Q: What does PBE give for the (11-20) surface plane of CdGePAs [R3m, rhombohedral] (6.2-Å-thick slab)?
A: The calculated band gap is 0.00 eV.

Q: What does PBE give for N(O) (next to 2 Zr) in ZrHfO4 [P-4m2, tetragonal] (1/16 substitution)?
A: The calculated widest gap near the Fermi level is 2.900 eV and the calculated gap between filled and empty levels is 0.332 eV.

Task: estimate the LAK result for Bi substituting for Te in Cd2SeTe [Pmn21] (12.5% Bi).
Answer: calculated widest gap near the Fermi level 0.394 eV and calculated gap between filled and empty levels 0.394 eV

Q: What does HSE06@PBE give for the (001) surface plane of rock salt YN (14.6-Å-thick slab)?
A: The electron affinity is 2.62 eV.

Q: What does PET-OMAD-S (machine-learned potential) give for SnGeSTe [R3m, rhombohedral]?
A: The shear modulus (Hill average) is 23.70 GPa, the Young's modulus (Hill average) is 59.49 GPa, the elastic constant C11 is 82.17 GPa, the elastic constant C12 is 25.56 GPa, the elastic constant C13 is 29.50 GPa and the elastic constant C33 is 45.10 GPa.

Task: estimate the PBE result for the (11-20) surface plane of Ga2AsSb [P3m1, trigonal] (4.2-Å-thick slab).
Answer: electron affinity 3.72 eV

Task: estimate the HSE06 result for a (001) film of CaBr2 (about 11 Å thick, with Sr for the outermost Ca).
Answer: electron affinity 1.67 eV

Q: What does WC give for the (0001) surface plane of Re [P6_3/mmc, hexagonal] (15.7-Å-thick slab)?
A: The work function is 5.17 eV.
Measurements on Re (hcp, P63/mmc) find a work function of 5.5 eV ((0001) face, highest reported value).

Task: estimate the LDA result for Se(S) (next to 2 Sc and 2 Zr) in ZrSc2As2S2 [Pmmm, orthorhombic] (1/8 substitution).
Answer: density of states within about 0.4 eV of the Fermi level 0.367 states/eV per atom

Q: What does PBE+D3(BJ) give for a 2D form of Ga2TeSe [Cm, monoclinic] (thickness of 2 layers)?
A: The cleavage energy is 0.33 J/m².

Q: What does PBEsol give for WTaGe2Si2 [C2/m, monoclinic]?
A: The calculated band gap is 0.00 eV.

Task: estimate the PW91 result for the (11-20) surface plane of GaScN2 [P3m1, trigonal] (6.7-Å-thick slab).
Answer: ionization energy 4.53 eV

Q: What does PBE give for the (0001) surface of Rh3Si2 [P-3m1] (15.1 Å film) (remark: doubtful: it includes the strain energy of another functional's geometry)?
A: The surface energy is 1.65 J/m².

Q: What does LDA give for a neutral Si interstitial in Ge9Si [Cm] (30-atom cell)?
A: The largest shift of a host atom is 0.312 Å.

Q: What does HSE06@PBE give for a neutral Se vacancy (site 2 of 4) in W3MoSe8 [P-6m2] (36-atom cell)?
A: The calculated widest gap near the Fermi level is 1.180 eV and the calculated gap between filled and empty levels is 1.180 eV.

Q: What does PBE give for Fe substituting for Al in Co3RhAl4 [Im-3m] (1 in 16)?
A: The lattice constant a is 5.794 Å, the mean distance from the doped site to its 8 nearest neighbours is 2.499 Å and the change in volume per atom is 0.103 %.